DFT results

Calculations on In2Al3P5 [R3m] (-1.5% biaxial strain in the (10-10) plane) with r2SCAN yield a mean electron effective mass of 0.36 m_e.